Computed values

When a 2D sheet of FePd$_{2}$O$_{6}$ is calculated with TM (remark: doubtful), the work function is 7.2 eV.